| compound | symmetry | method | remark | result | experiment |
|---|---|---|---|---|---|
| YBiO2Se | P21/m | r²SCAN shifted to the HSE06 gap | - | long-wavelength limit of the optical refractive index n<sub>∞</sub> 2.53; high-frequency dielectric constant ε<sub>∞</sub> 6.40; refractive index at a wavelength of 589 nm 2.70; birefringence Δn at long wavelengths 0.140; optical anisotropy Δn (589 nm) 0.177; V-number 12 | - |
| monoclinic Ca1 Se6 Sn5 | C2/m | r²SCAN+rVV10 shifted to the HSE06 gap | - | long-wavelength limit of the optical refractive index n<sub>∞</sub> 4.68; high-frequency dielectric constant ε<sub>∞</sub> 21.9; refractive index at a wavelength of 589 nm 4.89; birefringence Δn at long wavelengths 0.185; optical anisotropy Δn (589 nm) 0.244; threshold energy for direct absorption of 1 per micrometer 0.65 eV | - |
| monoclinic Bi2 Na3 Se6 Y1 | C2/m | r²SCAN+rVV10 shifted to the HSE06 gap | - | long-wavelength limit of the optical refractive index n<sub>∞</sub> 2.86; high-frequency dielectric constant ε<sub>∞</sub> 8.19; refractive index at a wavelength of 589 nm 3.24; birefringence Δn at long wavelengths 0.234; optical anisotropy Δn (589 nm) 0.372; threshold energy for direct absorption of 1 per micrometer 2.88 eV | - |
| orthorhombic Ag2 K2 S4 Si1 | Fddd | r²SCAN shifted to the HSE06 gap | - | long-wavelength limit of the optical refractive index n<sub>∞</sub> 2.13; high-frequency dielectric constant ε<sub>∞</sub> 4.54; refractive index at a wavelength of 589 nm 2.22; birefringence Δn at long wavelengths 0.066; optical anisotropy Δn (589 nm) 0.073; V-number 18 | - |
| monoclinic F2 Fe1 O2 Sb1 | C2/c | r²SCAN+U shifted to the HSE06 gap | - | long-wavelength limit of the optical refractive index n<sub>∞</sub> 2.05; high-frequency dielectric constant ε<sub>∞</sub> 4.19; refractive index at a wavelength of 589 nm 2.23; birefringence Δn at long wavelengths 0.294; optical anisotropy Δn (589 nm) 0.537; threshold energy for direct absorption of 1 per micrometer 2.38 eV | - |
| SrCl2·2H2O | C2/c | r²SCAN+rVV10 shifted to the HSE06 gap | - | long-wavelength limit of the optical refractive index n<sub>∞</sub> 1.66; high-frequency dielectric constant ε<sub>∞</sub> 2.77; refractive index at a wavelength of 589 nm 1.68; birefringence Δn at long wavelengths 0.048; optical anisotropy Δn (589 nm) 0.050; V-number 55 | refractive index = 1.594 (at 589 nm) |
| monoclinic As1 C1 Li3 Ni1 O7 | P2<sub>1</sub>/m | r²SCAN+U shifted to the HSE06 gap | - | long-wavelength limit of the optical refractive index n<sub>∞</sub> 1.69; high-frequency dielectric constant ε<sub>∞</sub> 2.86; refractive index at a wavelength of 589 nm 1.71; birefringence Δn at long wavelengths 0.104; optical anisotropy Δn (589 nm) 0.109; V-number 51 | - |
| monoclinic As6 Er2 Sr3 U1 | C2/m | r²SCAN+rVV10 shifted to the HSE06 gap | - | long-wavelength limit of the optical refractive index n<sub>∞</sub> 3.37; high-frequency dielectric constant ε<sub>∞</sub> 11.4; refractive index at a wavelength of 589 nm 4.65; birefringence Δn at long wavelengths 0.284; optical anisotropy Δn (589 nm) 0.464; threshold energy for direct absorption of 1 per micrometer 1.39 eV | - |
| LuVO4 | P4/nbm | r²SCAN shifted to the HSE06 gap | - | long-wavelength limit of the optical refractive index n<sub>∞</sub> 2.26; high-frequency dielectric constant ε<sub>∞</sub> 5.12; refractive index at a wavelength of 589 nm 2.34; birefringence Δn at long wavelengths 0.168; optical anisotropy Δn (589 nm) 0.187; V-number 21 | - |
| rhombohedral Ag2 I6 O18 Ti1 | R-3 | r²SCAN shifted to the HSE06 gap | - | long-wavelength limit of the optical refractive index n<sub>∞</sub> 2.13; high-frequency dielectric constant ε<sub>∞</sub> 4.53; refractive index at a wavelength of 589 nm 2.20; birefringence Δn at long wavelengths 0.019; optical anisotropy Δn (589 nm) 0.012; V-number 22 | - |
| Be2B24C | C222 | r²SCAN shifted to the HSE06 gap | - | long-wavelength limit of the optical refractive index n<sub>∞</sub> 2.82; high-frequency dielectric constant ε<sub>∞</sub> 7.98; refractive index at a wavelength of 589 nm 2.95; birefringence Δn at long wavelengths 0.080; optical anisotropy Δn (589 nm) 0.094; V-number 19 | - |
| Ba2CaCu2ZnO6 | P4/mmm | r²SCAN shifted to the HSE06 gap | - | long-wavelength limit of the optical refractive index n<sub>∞</sub> 2.27; high-frequency dielectric constant ε<sub>∞</sub> 5.14; refractive index at a wavelength of 589 nm 2.66; birefringence Δn at long wavelengths 0.373; optical anisotropy Δn (589 nm) 0.827; threshold energy for direct absorption of 1 per micrometer 2.59 eV | - |
| triclinic C<sub>9</sub>H<sub>11</sub>N<sub>3</sub>O<sub>3</sub>S<sub>2</sub> | P-1 | r²SCAN+rVV10 shifted to the HSE06 gap | - | long-wavelength limit of the optical refractive index n<sub>∞</sub> 1.81; high-frequency dielectric constant ε<sub>∞</sub> 3.27; refractive index at a wavelength of 589 nm 1.86; birefringence Δn at long wavelengths 0.361; optical anisotropy Δn (589 nm) 0.422; V-number 21 | - |
| orthorhombic Li1 O4 V1 Zn1 | Imma | r²SCAN shifted to the HSE06 gap | - | long-wavelength limit of the optical refractive index n<sub>∞</sub> 2.11; high-frequency dielectric constant ε<sub>∞</sub> 4.46; refractive index at a wavelength of 589 nm 2.18; birefringence Δn at long wavelengths 0.010; optical anisotropy Δn (589 nm) 0.015; V-number 24 | - |
| cubic Ce1 O6 Pt1 Ra2 | Fm-3m | r²SCAN shifted to the HSE06 gap | - | long-wavelength limit of the optical refractive index n<sub>∞</sub> 2.31; high-frequency dielectric constant ε<sub>∞</sub> 5.34; refractive index at a wavelength of 589 nm 2.43; V-number 13; threshold energy for direct absorption of 1 per micrometer 3.31 eV; theoretical absorption threshold measured from the band-gap energy 0.26 eV | - |
| rhombohedral Na1 O8 S2 V1 | R-3 | r²SCAN+U shifted to the HSE06 gap | - | long-wavelength limit of the optical refractive index n<sub>∞</sub> 1.69; high-frequency dielectric constant ε<sub>∞</sub> 2.86; refractive index at a wavelength of 589 nm 1.71; birefringence Δn at long wavelengths 0.004; optical anisotropy Δn (589 nm) 0.002; V-number 40 | - |
| rhombohedral H8 K2 Sr1 Zn2 | R-3m | r²SCAN shifted to the HSE06 gap | - | long-wavelength limit of the optical refractive index n<sub>∞</sub> 1.83; high-frequency dielectric constant ε<sub>∞</sub> 3.35; refractive index at a wavelength of 589 nm 1.88; birefringence Δn at long wavelengths 0.034; optical anisotropy Δn (589 nm) 0.044; V-number 22 | - |
| monoclinic K1 Nb1 S4 | C2/c | r²SCAN+rVV10 shifted to the HSE06 gap | - | long-wavelength limit of the optical refractive index n<sub>∞</sub> 2.59; high-frequency dielectric constant ε<sub>∞</sub> 6.71; refractive index at a wavelength of 589 nm 2.92; birefringence Δn at long wavelengths 0.348; optical anisotropy Δn (589 nm) 0.827; threshold energy for direct absorption of 1 per micrometer 1.65 eV | - |
| cubic B3 H12 Pm1 | Fm-3c | r²SCAN shifted to the HSE06 gap | 4f levels left out | long-wavelength limit of the optical refractive index n<sub>∞</sub> 1.61; high-frequency dielectric constant ε<sub>∞</sub> 2.58; refractive index at a wavelength of 589 nm 1.63; V-number 34; threshold energy for direct absorption of 1 per micrometer 5.80 eV; theoretical absorption threshold measured from the band-gap energy 0.00 eV | - |
| triclinic Mo1 Nd2 O14 Te4 | P-1 | r²SCAN shifted to the HSE06 gap | - | long-wavelength limit of the optical refractive index n<sub>∞</sub> 2.01; high-frequency dielectric constant ε<sub>∞</sub> 4.06; refractive index at a wavelength of 589 nm 2.07; birefringence Δn at long wavelengths 0.092; optical anisotropy Δn (589 nm) 0.101; V-number 27 | - |
| SrLaCuOsO6 | P1 | r²SCAN shifted to the HSE06 gap | - | long-wavelength limit of the optical refractive index n<sub>∞</sub> 2.43; high-frequency dielectric constant ε<sub>∞</sub> 5.88; refractive index at a wavelength of 589 nm 2.73; birefringence Δn at long wavelengths 0.309; optical anisotropy Δn (589 nm) 0.625; threshold energy for direct absorption of 1 per micrometer 2.47 eV | - |
| NaPbCrCl6 | P-31c | r²SCAN+U+rVV10 shifted to the HSE06 gap | - | long-wavelength limit of the optical refractive index n<sub>∞</sub> 1.91; high-frequency dielectric constant ε<sub>∞</sub> 3.67; refractive index at a wavelength of 589 nm 1.97; birefringence Δn at long wavelengths 0.066; optical anisotropy Δn (589 nm) 0.074; V-number 20 | - |
| Ba2PbF8 | Cm | r²SCAN shifted to the HSE06 gap | - | long-wavelength limit of the optical refractive index n<sub>∞</sub> 1.61; high-frequency dielectric constant ε<sub>∞</sub> 2.60; refractive index at a wavelength of 589 nm 1.63; birefringence Δn at long wavelengths 0.017; optical anisotropy Δn (589 nm) 0.021; V-number 42 | - |
| rhombohedral Br1 S1 Sr1 Tl1 | R3m | r²SCAN+rVV10 shifted to the HSE06 gap | - | long-wavelength limit of the optical refractive index n<sub>∞</sub> 2.16; high-frequency dielectric constant ε<sub>∞</sub> 4.67; refractive index at a wavelength of 589 nm 2.27; birefringence Δn at long wavelengths 0.010; optical anisotropy Δn (589 nm) 0.008; V-number 15 | - |
| orthorhombic Ba2 Mg1 S3 | Pnma | r²SCAN+rVV10 shifted to the HSE06 gap | - | long-wavelength limit of the optical refractive index n<sub>∞</sub> 2.13; high-frequency dielectric constant ε<sub>∞</sub> 4.54; refractive index at a wavelength of 589 nm 2.21; birefringence Δn at long wavelengths 0.015; optical anisotropy Δn (589 nm) 0.019; V-number 19 | - |
| triclinic C<sub>12</sub>H<sub>18</sub>N<sub>4</sub>NiO<sub>3</sub> | P-1 | r²SCAN+rVV10 shifted to the HSE06 gap | - | long-wavelength limit of the optical refractive index n<sub>∞</sub> 1.79; high-frequency dielectric constant ε<sub>∞</sub> 3.21; refractive index at a wavelength of 589 nm 1.85; birefringence Δn at long wavelengths 0.396; optical anisotropy Δn (589 nm) 0.495; V-number 14 | - |
| orthorhombic Cl4 H2 O2 Rb2 Se1 | Cmc2<sub>1</sub> | r²SCAN shifted to the HSE06 gap | - | long-wavelength limit of the optical refractive index n<sub>∞</sub> 1.86; high-frequency dielectric constant ε<sub>∞</sub> 3.46; refractive index at a wavelength of 589 nm 1.94; birefringence Δn at long wavelengths 0.267; optical anisotropy Δn (589 nm) 0.336; V-number 14 | - |
| monoclinic Na2 Rb2 S4 Th1 | C2/m | r²SCAN+rVV10 shifted to the HSE06 gap | - | long-wavelength limit of the optical refractive index n<sub>∞</sub> 2.04; high-frequency dielectric constant ε<sub>∞</sub> 4.14; refractive index at a wavelength of 589 nm 2.12; birefringence Δn at long wavelengths 0.082; optical anisotropy Δn (589 nm) 0.104; V-number 16 | - |
| monoclinic Er1 O7 P2 Rb1 | P2<sub>1</sub>/c | r²SCAN shifted to the HSE06 gap | - | long-wavelength limit of the optical refractive index n<sub>∞</sub> 1.56; high-frequency dielectric constant ε<sub>∞</sub> 2.44; refractive index at a wavelength of 589 nm 1.57; birefringence Δn at long wavelengths 0.016; optical anisotropy Δn (589 nm) 0.017; V-number 75 | - |
| CdHf(PO4)2 | C2/m | r²SCAN shifted to the HSE06 gap | - | long-wavelength limit of the optical refractive index n<sub>∞</sub> 1.72; high-frequency dielectric constant ε<sub>∞</sub> 2.95; refractive index at a wavelength of 589 nm 1.73; birefringence Δn at long wavelengths 0.053; optical anisotropy Δn (589 nm) 0.056; V-number 58 | - |
| triclinic Cl6 Hg1 Tl2 U1 | P1 | r²SCAN+U shifted to the HSE06 gap | - | long-wavelength limit of the optical refractive index n<sub>∞</sub> 1.80; high-frequency dielectric constant ε<sub>∞</sub> 3.23; refractive index at a wavelength of 589 nm 1.84; birefringence Δn at long wavelengths 0.039; optical anisotropy Δn (589 nm) 0.046; V-number 24 | - |
| monoclinic C<sub>4</sub>H<sub>7</sub>N<sub>9</sub> | P2<sub>1</sub>/c | r²SCAN+rVV10 shifted to the HSE06 gap | - | long-wavelength limit of the optical refractive index n<sub>∞</sub> 1.72; high-frequency dielectric constant ε<sub>∞</sub> 2.96; refractive index at a wavelength of 589 nm 1.75; birefringence Δn at long wavelengths 0.357; optical anisotropy Δn (589 nm) 0.384; V-number 31 | - |